Calculations on a substitutional Na impurity at the Al site in wurtzite aluminum nitride (P6₃mc, #186) (charge 0, spin 1, about Cs symmetry, nucleus: Al with 4 N at 1.87 to 1.89 Å, 1.89 Å from the atom with the most spin, mean of 2 alike) with r2SCAN on HSE06 geometries yield a quadrupole coupling eQVzz/h of ²⁷Al of 3.78 MHz and a net spin on the atom (in its Voronoi cell) of -0.004 electrons.